Calculated properties

Compound	Space group	Method	Remark	Formation energy [eV/atom]
HfTa₂NbC₄	Cm	DFT (LDA)	doubtful: it includes the strain energy of another functional's geometry	-0.77
Y₂BiNbO₇	Imma	BLYP	doubtful: it includes the strain energy of another functional's geometry	-2.93
MnPTe₃	C2/m	rev-vdW-DF2	-	0.00
HfZr₂N₃	Immm	DFT-PBE	-	-1.80